DFT results

Ti3Bi6TeO18 (space group P1), H_i, under the most favorable growth conditions for the defect by r2SCAN with HSE06 band edges (remark: further charges may be stable) => E_f(q = +1, E_F = E_VBM) -1.54 eV, E_f(q = -1, E_F = E_VBM) 4.06 eV
rutile SnO2 (space group P42/mnm), Ta on Sn's site next to a vacancy of Sn by HSE06 (remark: Ta_Sn–v_Sn can rearrange into a lower defect; v_Sn can rearrange into a lower defect) => binding energy of the complex (positive if bound) for (Ta_Sn-V_Sn)^{2-} from Ta_Sn^{1+} + V_Sn^{3-} 2.75 eV
sapphire (Al2O3), La_Al-Si_Al by PBE0 => (3+/2+) defect level above the top of the valence band 0.46 eV, (2+/1+) defect level above the top of the valence band 0.85 eV, (1+/1-) defect level above the top of the valence band 7.29 eV
CdCu2SiTe2Se2 (space group Fmm2), (010)-oriented surface, terminated by half a plane of Cu, with Te beneath, from the bulk band edges by r2SCAN+rVV10 => electron affinity (EA) 4.52 eV
ferroelectric orthorhombic HfO2, Mg_Hf-Ta_Hf by HSE06 (remark: some electrons of Mg_Hf–Ta_Hf(-7) may be the host's own; Mg_Hf–Ta_Hf(-7) may not be converged; shallow levels aren't counted) => lower limit of the stable charge-state range -7 e
ZnCdS2 (space group P-4m2), (100)-oriented surface, ZnS-terminated, with CdS beneath, from the bulk band edges by HSE06 => electron affinity (EA) 4.17 eV
MgGeO3 (space group Pbca), Li on Mg's site, site 8c at 0.16 0.12 0.51 by DD-RSH-CAM (remark: further charges may be stable) => (0/1-) defect level above the top of the valence band 2.93 eV, (0/1-) defect level below the bottom of the conduction band 4.22 eV
Y5Si4 (space group Pnma), dilute-limit Ti incorporation by r2SCAN (remark: it replaces Y; with a chemical potential of -0.44 eV for the replaced atom) => solution energy relative to the elemental solute -0.24 eV
RhPSe (space group P213), As_Se, under the most favorable growth conditions for the defect by r2SCAN with HSE06 band edges => defect formation energy E^f for a mid-gap Fermi level 0.28 eV
Cu2MgSiSeS3 (space group Pmn21), disordered solid solution by r2SCAN => mean atomic volume 19.4 Å3/atom
InGaZnO4 (space group P2/m), N on O's site next to W on In's site, an ordered alloy by HSE06 (remark: N_O–W_In(+7) has rearranged away from the named sites; N_O–W_In(+7) may not be converged) => μ_spin(q = +7) 1 Bohr magnetons
Sn3GeO8 (space group Immm), V_Ge by r2SCAN with HSE06 band edges (remark: further charges may be stable) => (2+/1+) defect level above the top of the valence band 0.55 eV, (2+/1+) defect level below the bottom of the conduction band 2.33 eV, (1+/0) defect level above the top of the valence band 1.24 eV, (1+/0) defect level below the bottom of the conduction band 1.63 eV, (0/2-) defect level above the top of the valence band 1.90 eV, (0/2-) defect level below the bottom of the conduction band 0.97 eV
CuPrSb2 (space group P4/nmm), (001)-oriented surface, terminated by half a plane of Sb, with Pr beneath by r2SCAN => scalar surface stress ½ Tr f (positive if tensile) 0.1 N/m
W3Ta (space group P4/mmm), neutral V_Ta, in the tantalum-rich limit by r2SCAN => formation energy without structural relaxation 5.32 eV, net magnetic moment change Δμ 0.0 Bohr magnetons
Al4CuPdY2 (space group Amm2), (102)-oriented surface, Y-terminated, with Al and CuAl beneath and, on the other side, Y-terminated, with Al and PdAl beneath by r2SCAN => mean surface excess energy per unit area 1.46 J/m², tensile surface stress averaged over both faces and all in-plane directions 2.1 N/m
GaBe2CuS4 (space group I-42m), (101)-oriented surface, terminated by half a plane of Cu, with S beneath, from the bulk band edges by r2SCAN => electron affinity (EA) 3.12 eV